Computed values

Within ωB97M(2) with measured sublimation enthalpies, the reaction Ir(C2H4)2(acac)(g) + 43/2 O3(g) → Ir(s) + 7 CO2(g) + 2 CO(g) + 43/2 O2(g) + 15/2 H2O(g) (acac: acetylacetonate) (remark: the same calculation in ωB97M-V missed its lab check) is found to have a Δ_rH(298 K) of -85.48 eV. Within ωB97M(2) with measured sublimation enthalpies and rev-vdW-DF2's formation energy of the solid, the reaction 5 Ti(CH3CH(CH3)O)4(g) + 3/2 Si3H8(g) → Ti5Si3(s) + 20 CH3C(CH3)O(g) + 13 H2(g) + 3/2 SiH4(g) (remark: the same calculation in ωB97M-V missed its lab check) is found to have a Δ_rH(298 K) of 24.92 eV. Within ωB97M(2) with measured sublimation enthalpies, the reaction Rh(hfac)(CO)2(g) + AlH3(N(CH3)3)(g) → Rh(s) + AlH2(hfac)(g) + N(CH3)3(g) + 2 CO(g) + 1/2 H2(g) (hfac: hexafluoroacetylacetonate) (remark: the same calculation in ωB97M-V missed its lab check) is found to have a Δ_rH(298 K) of -0.30 eV. the reaction Ni(tmeda)Cl2(g) + 2 AlH3(N(CH3)3)(g) → Ni(s) + 2 AlCl(g) + 2 N(CH3)3(g) + 2 C2H2(g) + 2 HCN(g) + 8 H2(g) (tmeda: tetramethylethylenediamine) was studied in ωB97M-V with measured sublimation enthalpies (remark: this method missed its lab check), where its Δ_rH(298 K) equals 10.33 eV. Within ωB97M-V with measured sublimation enthalpies and rev-vdW-DF2's formation energy of the solid, the reaction 1/2 [ScCl3]2(g) + 12 Al(CH3)2Cl(g) → Al3Sc(s) + 6 Al(CH3)Cl2(g) + 3 AlCl(g) + 18 CH3(g) (remark: this method missed its lab check) is found to have a Δ_rH(298 K) of 37.08 eV. Within ωB97M(2) with measured sublimation enthalpies, the reaction Cu(hfac)2(g) + CH3CH2OH(g) → Cu(s) + 2 Hhfac(g) + CH3CHO(g) (Hhfac: hexafluoroacetylacetone (enol), hfac: hexafluoroacetylacetonate) (remark: the same calculation in ωB97M-V missed its lab check) is found to have a Δ_rH(298 K) of -0.01 eV. the reaction 3 Mo((CH3)3CN)2(N(CH3)2)2(g) + SiHCl3(g) → Mo3Si(s) + 6 CH3C(CH2)CH3(g) + 6 CH3NCH2(g) + 5 H2(g) + 3 N2(g) + 3 HCl(g) was studied in ωB97M-V with measured sublimation enthalpies and rev-vdW-DF2's formation energy of the solid (remark: this method missed its lab check), where its Δ_rH(298 K) equals 6.04 eV. Within ωB97M-V with measured sublimation enthalpies and rev-vdW-DF2's formation energy of the solid, the reaction TiCpCl3(g) + Si3H8(g) → TiSi2(s) + CpH(g) + SiCl2(g) + 3 H2(g) + HCl(g) (remark: this method missed its lab check) is found to have a Δ_rH(298 K) of 1.48 eV. Within ωB97M-V with measured sublimation enthalpies, the reaction 2 WOCl4(g) + 3 HCHO(g) → W(s) + WO2Cl2(g) + 3 CO(g) + 6 HCl(g) (remark: this method missed its lab check) is found to have a Δ_rH(298 K) of 0.52 eV. Within ωB97M(2) with measured sublimation enthalpies and rev-vdW-DF2's formation energy of the solid, the reaction 1/2 [ScCl3]2(g) + 5/2 SiH2I2(g) → ScSi(s) + 3/2 SiCl2(g) + 5/2 H2(g) + 5 I(g) (remark: the same calculation in ωB97M-V missed its lab check) is found to have a Δ_rH(298 K) of 12.09 eV. the reaction Ti(C6H6)2(g) + SiH3CH3(g) → TiSi(s) + 19/9 C6H6(g) + 2 H2(g) + 1/3 CH4(g) was studied in CCSD(T) with measured sublimation enthalpies and rev-vdW-DF2's formation energy of the solid, where its Δ_rH(298 K) equals -1.20 eV. the reaction 7 Al(CH3CH(CH2)CH3)3(g) + 2 Ni(CH2CHCH2)2(g) → Ni2Al3(s) + 4 Al(CH3CH(CH2)CH3)2(CH2CHCH2)(g) + 13 CH3C(CH2)CH3(g) + 13/2 H2(g) was studied in CCSD(T) with measured sublimation enthalpies and rev-vdW-DF2's formation energy of the solid, where its Δ_rH(298 K) equals 4.25 eV.